Relaxed structures from a DFT study of Bi on As's site at the As core of the perfect 60° dislocation in GaAs (F-43m)

They can include metastable forms and reference structures, such as a clean host or a free molecule. Learned potentials proposed many of the starting structures, and made any amorphous part.

The defect in the dipole's cell (As287BiGa288), relaxed in r2SCAN:
576
Lattice="18.9511 -19.7375 -0.8986 22.6495 19.7375 0.508 0 0 16.0337" pbc="T T T"
As 24.824 -0.433 -0.227
As 23.019 -3.707 0.013
Ga 18.357 -2.878 0.006
Ga 25.324 -2.869 0.015
Ga 23.182 -6.169 0.142
As 16.129 -3.757 0.099
As 20.649 -16.86 0.211
Ga 23.029 -16.023 0.209
As 23.192 -13.556 0.237
As 25.608 -10.27 0.231
Ga 20.93 -9.451 0.222
As 20.876 -6.991 0.163
As 27.958 -6.917 0.207
Ga 16.273 -6.197 0.225
As 30.336 -3.433 0.189
Ga 16.127 -16.036 0.269
As 16.279 -13.582 0.327
Ga 25.555 -12.761 0.252
Ga 18.583 -12.74 0.266
As 18.626 -10.285 0.266
Ga 27.954 -9.436 0.271
Ga 30.299 -5.989 0.273
Ga 14.073 -9.479 0.385
As 14.012 -7.055 0.383
Ga 11.642 -3.013 0.401
As 11.138 -0.639 0.391
As 11.8 -10.317 0.53
Ga 32.873 -2.738 0.495
Ga 9.466 -6.37 0.616
As 7.157 -7.053 0.731
As 40.426 -0.437 0.664
As 33.501 -0.318 0.739
Ga 35.914 0.443 0.694
As 9.476 -3.985 0.803
As 36.465 2.864 0.839
Ga 5.116 -2.851 0.909
Ga 1.198 0.442 1.049
Ga 32.14 3.967 1.009
Ga 34.454 7.02 0.969
As 5.701 -0.436 1.085
Ga 8.123 0.379 1.102
As 29.904 3.108 1.145
As 32.134 6.354 1.062
As 8.822 2.777 1.155
Ga 27.562 7.075 1.241
Ga 29.816 10.276 1.163
Ga 11.361 3.46 1.268
As 11.317 6.01 1.251
Ga 13.652 6.927 1.327
As 13.657 9.449 1.276
As 27.522 9.495 1.258
Ga 16.001 10.273 1.349
Ga 25.323 13.586 1.344
Ga 25.446 3.744 1.413
As 18.404 6.152 1.408
As 25.314 6.188 1.354
Ga 20.709 6.982 1.404
As 20.666 9.442 1.378
Ga 22.969 10.279 1.354
As 23.02 12.735 1.383
As 16.062 12.761 1.355
Ga 18.422 13.556 1.398
As 25.463 16.039 1.439
As 14.446 -0.545 1.54
As 16.252 2.835 1.462
As 23.212 2.861 1.505
Ga 18.554 3.686 1.492
As 18.617 16.02 1.459
Ga 20.991 16.864 1.466
Ga 16.675 0.386 1.667
Ga 23.621 0.423 1.734
As 21.367 -0.44 1.751
As 28.275 -0.357 1.775
As 19.534 -3.716 2.03
Ga 21.806 -2.879 1.99
As 26.607 -3.654 2.064
Ga 14.939 -2.929 2.07
Ga 28.95 -2.769 2.122
Ga 30.269 0.904 2.071
Ga 19.541 -16.022 2.222
Ga 22.042 -12.731 2.241
As 22.095 -10.266 2.228
Ga 24.424 -9.448 2.224
As 17.426 -7.016 2.228
As 24.39 -6.973 2.161
Ga 19.703 -6.171 2.16
Ga 26.717 -6.134 2.187
As 17.204 -16.884 2.259
As 19.713 -13.563 2.262
Ga 15.186 -12.73 2.346
As 29.118 -10.313 2.294
Ga 17.489 -9.461 2.277
As 31.475 -6.884 2.308
As 15.205 -10.295 2.374
Ga 12.872 -6.264 2.406
As 12.754 -3.85 2.384
Ga 10.642 -9.524 2.539
Ga 33.852 -6.121 2.454
As 34.01 -3.637 2.505
As 10.614 -7.124 2.591
Ga 36.445 -2.864 2.568
As 36.97 -0.436 2.686
Ga 39.352 0.42 2.678
Ga 6.07 -6.203 2.759
Ga 8.457 -3.091 2.825
Ga 32.571 0.729 2.788
As 6.152 -3.772 2.863
Ga 35.469 3.778 2.867
As 33.175 3.083 2.982
As 35.549 6.197 2.951
As 9.045 -0.72 3.104
As 2.262 -0.414 3.051
Ga 4.641 0.443 3.083
As 5.205 2.87 3.112
Ga 30.999 7.115 3.089
As 30.966 9.516 3.146
Ga 7.65 3.642 3.15
Ga 28.763 3.906 3.166
As 7.758 6.128 3.168
As 28.72 6.312 3.227
Ga 10.14 6.896 3.235
As 12.669 2.708 3.308
As 24.112 9.457 3.349
Ga 12.487 10.322 3.259
Ga 26.394 10.307 3.279
As 26.422 12.742 3.33
Ga 13.147 0.235 3.422
As 26.599 2.916 3.423
Ga 14.989 3.637 3.423
As 14.878 6.124 3.355
As 21.883 6.161 3.413
Ga 17.205 6.967 3.399
Ga 24.161 7.008 3.362
As 17.177 9.444 3.363
Ga 19.506 10.263 3.382
As 19.566 12.728 3.4
Ga 21.894 13.564 3.397
As 19.767 2.859 3.521
Ga 22.04 3.705 3.493
As 22.076 16.022 3.468
Ga 24.404 16.892 3.456
As 17.901 -0.445 3.72
Ga 20.16 0.412 3.713
Ga 27.045 0.5 3.726
As 24.826 -0.431 3.781
As 23.025 -3.706 4.022
Ga 18.342 -2.878 4.005
Ga 25.328 -2.867 4.025
As 16.107 -3.754 4.09
As 20.646 -16.857 4.22
Ga 23.025 -16.019 4.218
As 23.19 -13.552 4.246
As 25.606 -10.263 4.24
Ga 20.932 -9.451 4.231
As 20.878 -6.991 4.172
As 27.958 -6.915 4.215
Ga 16.271 -6.195 4.23
Ga 23.184 -6.17 4.151
As 30.337 -3.432 4.198
Ga 16.129 -16.037 4.277
As 16.282 -13.583 4.334
Ga 25.551 -12.751 4.263
Ga 18.585 -12.742 4.275
As 18.629 -10.287 4.275
Ga 27.954 -9.434 4.279
Ga 30.3 -5.988 4.281
Ga 14.073 -9.481 4.392
As 14.014 -7.058 4.393
Ga 11.65 -3.019 4.412
As 11.141 -0.643 4.393
As 11.789 -10.292 4.518
Ga 32.874 -2.739 4.504
Ga 9.476 -6.372 4.626
As 7.162 -7.048 4.735
As 40.421 -0.437 4.675
As 33.503 -0.32 4.747
Ga 35.915 0.437 4.703
As 9.478 -3.989 4.763
As 36.469 2.857 4.847
Ga 5.161 -2.855 4.89
Ga 32.141 3.969 5.017
Ga 34.448 7.039 4.969
As 5.702 -0.437 5.086
Ga 8.128 0.339 5.082
Ga 1.192 0.446 5.06
As 32.134 6.358 5.069
As 8.821 2.752 5.151
As 29.904 3.112 5.153
Ga 27.564 7.076 5.249
Ga 29.815 10.282 5.173
Ga 11.358 3.455 5.273
As 11.315 6.006 5.259
Ga 13.651 6.926 5.335
As 13.656 9.447 5.284
As 27.523 9.496 5.267
Ga 25.446 3.745 5.421
As 18.405 6.154 5.416
As 25.315 6.19 5.362
Ga 20.711 6.983 5.412
As 20.668 9.444 5.386
Ga 16 10.272 5.358
Ga 22.972 10.281 5.361
As 23.023 12.738 5.39
As 16.059 12.76 5.364
Ga 18.419 13.555 5.407
Ga 25.326 13.59 5.351
As 25.493 16.042 5.433
As 14.448 -0.542 5.55
As 16.254 2.836 5.47
As 23.212 2.862 5.513
Ga 18.556 3.688 5.5
As 18.606 16.019 5.469
Ga 20.974 16.865 5.478
Ga 16.677 0.387 5.676
Ga 23.622 0.423 5.741
As 21.367 -0.439 5.759
As 28.275 -0.355 5.783
As 19.531 -3.716 6.028
Ga 21.803 -2.879 5.993
As 26.608 -3.654 6.074
Ga 14.942 -2.927 6.074
Ga 28.95 -2.768 6.132
Ga 30.269 0.906 6.079
Ga 19.54 -16.021 6.234
As 22.095 -10.265 6.239
Ga 24.424 -9.447 6.236
As 17.425 -7.015 6.233
As 24.39 -6.972 6.172
Ga 19.702 -6.17 6.167
Ga 26.717 -6.134 6.196
As 17.204 -16.883 6.269
As 19.713 -13.563 6.273
Ga 22.042 -12.731 6.252
As 29.118 -10.311 6.302
Ga 17.489 -9.461 6.283
As 31.475 -6.884 6.317
Ga 15.187 -12.731 6.352
As 15.205 -10.297 6.38
Ga 12.873 -6.266 6.416
As 12.76 -3.853 6.393
Ga 10.643 -9.526 6.544
Ga 33.852 -6.121 6.464
As 34.009 -3.637 6.516
As 10.617 -7.127 6.602
Ga 36.444 -2.864 6.582
As 36.969 -0.436 6.698
Ga 39.351 0.421 6.689
Ga 6.071 -6.203 6.762
Ga 8.458 -3.091 6.786
Ga 32.572 0.729 6.794
As 6.153 -3.771 6.867
Ga 35.469 3.779 6.868
As 35.548 6.199 6.945
As 33.175 3.083 6.988
As 9.043 -0.722 7.105
As 2.265 -0.414 7.056
Ga 4.645 0.442 7.087
As 5.206 2.87 7.116
Ga 7.652 3.638 7.143
Ga 30.999 7.115 7.097
Ga 28.762 3.906 7.174
As 7.758 6.127 7.169
As 28.719 6.313 7.236
Ga 10.139 6.899 7.24
As 30.967 9.517 7.154
As 12.67 2.71 7.314
Ga 12.487 10.323 7.267
Ga 26.394 10.307 7.287
As 26.423 12.743 7.337
Ga 13.151 0.239 7.433
As 26.599 2.916 7.431
Ga 14.99 3.64 7.431
As 14.879 6.126 7.363
As 21.884 6.162 7.421
Ga 17.207 6.968 7.407
Ga 24.162 7.009 7.37
As 17.178 9.445 7.37
As 24.113 9.457 7.357
Ga 19.507 10.264 7.389
As 19.567 12.729 7.408
Ga 21.895 13.564 7.404
Ga 24.41 16.892 7.443
As 19.768 2.861 7.529
Ga 22.041 3.706 7.501
As 22.079 16.023 7.467
As 17.904 -0.444 7.728
Ga 20.162 0.414 7.721
Ga 27.044 0.5 7.735
As 24.824 -0.431 7.79
As 23.019 -3.706 8.03
Ga 18.354 -2.877 8.008
Ga 25.324 -2.867 8.033
As 16.124 -3.755 8.086
As 20.648 -16.86 8.229
Ga 23.028 -16.023 8.226
As 25.608 -10.27 8.249
Ga 20.93 -9.451 8.24
As 20.876 -6.99 8.18
As 27.958 -6.917 8.224
Ga 16.272 -6.196 8.237
Ga 23.182 -6.168 8.159
As 30.336 -3.433 8.208
Ga 16.126 -16.036 8.286
As 16.279 -13.582 8.344
As 23.192 -13.556 8.255
Ga 25.555 -12.761 8.271
Ga 18.583 -12.74 8.284
As 18.626 -10.284 8.284
Ga 27.954 -9.436 8.288
Ga 30.299 -5.989 8.29
Ga 14.076 -9.483 8.399
As 14.015 -7.06 8.403
Ga 11.654 -3.014 8.412
As 11.139 -0.642 8.392
As 11.799 -10.314 8.511
Ga 32.873 -2.738 8.514
Ga 9.469 -6.375 8.632
As 7.158 -7.051 8.741
As 9.482 -3.989 8.725
As 40.425 -0.437 8.683
Ga 35.913 0.443 8.713
As 33.501 -0.318 8.756
Ga 5.129 -2.852 8.881
As 36.465 2.865 8.856
Ga 32.14 3.966 9.024
Ga 34.453 7.022 8.969
As 5.707 -0.438 9.089
Ga 1.197 0.442 9.067
Ga 8.131 0.364 9.075
As 8.826 2.771 9.148
As 32.134 6.354 9.076
As 29.904 3.107 9.159
Ga 29.815 10.277 9.182
Ga 11.362 3.47 9.275
As 11.317 6.016 9.264
Ga 13.654 6.931 9.343
Ga 27.562 7.075 9.258
As 13.658 9.451 9.292
As 27.522 9.495 9.275
Ga 25.446 3.744 9.43
As 18.406 6.155 9.425
As 25.314 6.189 9.37
Ga 20.711 6.983 9.42
As 20.667 9.444 9.393
Ga 16.002 10.274 9.366
Ga 22.97 10.281 9.368
As 23.022 12.736 9.398
As 16.062 12.762 9.372
Ga 18.422 13.557 9.416
Ga 25.325 13.587 9.358
As 25.472 16.039 9.429
As 16.256 2.84 9.478
As 23.211 2.862 9.521
Ga 18.557 3.69 9.507
As 18.616 16.02 9.478
Ga 20.99 16.864 9.486
As 14.454 -0.54 9.556
Ga 16.681 0.391 9.683
As 21.365 -0.439 9.768
As 28.274 -0.357 9.792
Ga 23.621 0.423 9.751
As 19.526 -3.715 10.041
Ga 21.8 -2.879 10.004
As 26.605 -3.655 10.081
Ga 14.966 -2.928 10.066
Ga 28.949 -2.769 10.14
Ga 30.269 0.903 10.087
Ga 19.541 -16.022 10.241
As 22.095 -10.267 10.247
Ga 24.424 -9.45 10.243
As 17.423 -7.012 10.244
As 24.39 -6.974 10.179
Ga 19.701 -6.169 10.176
Ga 26.716 -6.135 10.204
As 17.204 -16.883 10.277
As 19.713 -13.564 10.28
Ga 22.042 -12.732 10.259
As 29.119 -10.314 10.311
Ga 17.486 -9.459 10.293
As 31.475 -6.884 10.325
Ga 15.184 -12.73 10.362
As 15.202 -10.296 10.391
Ga 12.876 -6.271 10.43
As 12.792 -3.854 10.375
Ga 10.652 -9.562 10.533
Ga 33.852 -6.121 10.472
As 34.012 -3.636 10.524
As 10.63 -7.171 10.581
Ga 36.448 -2.863 10.588
Ga 8.414 -3.027 10.683
As 36.97 -0.434 10.705
Ga 39.353 0.421 10.696
Ga 6.078 -6.198 10.768
As 6.133 -3.76 10.85
Ga 32.571 0.73 10.805
Ga 35.467 3.784 10.88
As 33.174 3.085 10.998
As 35.544 6.205 10.96
As 9.062 -0.69 11.088
As 2.27 -0.416 11.065
Ga 4.65 0.439 11.091
As 5.209 2.866 11.125
Ga 30.997 7.109 11.104
Ga 7.657 3.627 11.156
Ga 28.761 3.9 11.181
As 7.761 6.118 11.181
As 28.717 6.306 11.244
As 30.965 9.509 11.162
As 12.678 2.735 11.316
Ga 10.14 6.895 11.251
Ga 12.487 10.322 11.276
Ga 26.392 10.307 11.295
As 26.427 12.745 11.344
Ga 13.164 0.27 11.43
As 26.597 2.912 11.44
Ga 14.998 3.652 11.438
As 14.883 6.135 11.371
As 21.882 6.161 11.429
Ga 17.21 6.973 11.415
Ga 24.16 7.008 11.378
As 17.181 9.449 11.379
As 24.111 9.457 11.364
Ga 19.509 10.266 11.398
As 19.57 12.73 11.417
Ga 21.899 13.565 11.413
As 19.766 2.86 11.538
Ga 22.039 3.705 11.51
As 22.091 16.023 11.48
Ga 24.426 16.889 11.46
As 17.9 -0.444 11.738
Ga 20.16 0.413 11.731
Ga 27.043 0.497 11.743
As 24.823 -0.433 11.798
As 23.019 -3.707 12.038
Ga 18.343 -2.878 12.023
Ga 25.323 -2.869 12.041
As 16.108 -3.749 12.109
As 20.649 -16.86 12.237
Ga 23.03 -16.024 12.233
Ga 20.929 -9.451 12.248
As 20.876 -6.991 12.188
As 27.958 -6.917 12.232
Ga 16.272 -6.19 12.248
Ga 23.182 -6.17 12.167
As 30.336 -3.433 12.215
Ga 16.127 -16.036 12.294
As 23.192 -13.557 12.262
Ga 25.555 -12.761 12.278
Ga 18.583 -12.741 12.292
As 18.626 -10.285 12.292
As 25.608 -10.27 12.257
Ga 27.954 -9.436 12.296
Ga 30.299 -5.989 12.298
As 16.279 -13.582 12.352
Ga 14.07 -9.483 12.41
As 14.017 -7.06 12.415
Ga 11.794 -2.943 12.397
As 11.163 -0.605 12.398
As 11.788 -10.298 12.536
Ga 32.874 -2.738 12.521
Ga 9.469 -6.587 12.635
As 40.427 -0.437 12.691
Ga 35.914 0.443 12.72
As 7.124 -7.098 12.75
Bi 9.457 -4.011 12.829
As 33.502 -0.318 12.764
Ga 5.175 -2.849 12.902
As 36.465 2.864 12.864
Ga 32.14 3.968 13.034
Ga 34.449 7.036 12.986
As 5.71 -0.435 13.1
Ga 8.134 0.328 13.085
Ga 1.2 0.442 13.075
As 32.133 6.356 13.086
As 8.825 2.744 13.165
As 29.904 3.109 13.169
Ga 29.786 10.239 13.189
Ga 11.36 3.456 13.287
As 11.316 6.008 13.275
Ga 27.552 7.054 13.266
As 13.657 9.449 13.301
As 27.498 9.469 13.284
Ga 25.441 3.735 13.438
As 18.406 6.155 13.433
As 25.304 6.177 13.379
Ga 13.652 6.927 13.352
Ga 20.712 6.984 13.429
As 20.669 9.445 13.402
Ga 16.001 10.273 13.375
Ga 22.973 10.282 13.377
As 23.027 12.738 13.407
As 16.062 12.761 13.381
Ga 18.422 13.557 13.424
Ga 25.331 13.59 13.366
As 25.504 16.042 13.446
As 16.254 2.839 13.487
As 23.207 2.856 13.53
Ga 18.556 3.689 13.517
As 18.616 16.02 13.485
Ga 20.99 16.864 13.493
As 14.447 -0.542 13.567
Ga 16.676 0.389 13.695
As 21.363 -0.442 13.776
As 28.274 -0.357 13.8
Ga 23.619 0.419 13.759
As 19.526 -3.716 14.05
Ga 21.799 -2.881 14.012
As 26.606 -3.655 14.089
Ga 14.971 -2.923 14.116
Ga 28.949 -2.769 14.147
Ga 30.269 0.904 14.096
Ga 19.541 -16.022 14.249
As 24.39 -6.974 14.187
Ga 19.701 -6.171 14.185
Ga 26.716 -6.135 14.212
As 17.204 -16.883 14.285
As 19.713 -13.564 14.288
Ga 22.042 -12.732 14.267
As 22.095 -10.267 14.254
As 29.118 -10.314 14.319
Ga 17.486 -9.459 14.3
Ga 24.424 -9.45 14.25
As 17.423 -7.013 14.252
As 31.475 -6.884 14.334
Ga 15.184 -12.731 14.371
As 15.202 -10.296 14.399
Ga 12.87 -6.256 14.427
As 12.786 -3.835 14.421
Ga 33.852 -6.121 14.48
As 34.012 -3.636 14.532
Ga 10.657 -9.563 14.586
As 10.632 -7.172 14.645
Ga 36.448 -2.863 14.596
As 36.97 -0.434 14.713
Ga 39.353 0.421 14.704
Ga 6.072 -6.21 14.788
Ga 32.571 0.73 14.812
As 6.093 -3.772 14.919
Ga 35.467 3.784 14.888
Ga 8.351 -3.001 15.006
As 33.174 3.084 15.006
As 35.544 6.204 14.969
As 2.272 -0.416 15.073
Ga 4.652 0.439 15.107
As 5.209 2.866 15.135
Ga 30.997 7.11 15.115
As 9.028 -0.668 15.16
Ga 7.656 3.626 15.164
Ga 28.762 3.901 15.192
As 7.761 6.118 15.188
As 30.966 9.511 15.171
As 12.667 2.71 15.332
As 28.718 6.307 15.253
Ga 10.14 6.895 15.259
Ga 12.487 10.322 15.284
Ga 26.389 10.303 15.306
Ga 13.144 0.238 15.447
As 26.598 2.913 15.449
Ga 14.988 3.638 15.448
As 14.878 6.125 15.38
As 21.881 6.16 15.439
Ga 17.206 6.967 15.424
Ga 24.159 7.006 15.388
As 17.179 9.445 15.388
As 24.108 9.455 15.375
Ga 19.508 10.264 15.406
As 19.57 12.729 15.424
As 26.421 12.74 15.355
Ga 21.898 13.564 15.42
As 19.766 2.859 15.547
Ga 22.039 3.704 15.519
As 22.092 16.022 15.485
Ga 24.428 16.889 15.466
As 17.902 -0.446 15.746
Ga 20.161 0.412 15.739
Ga 27.043 0.498 15.752
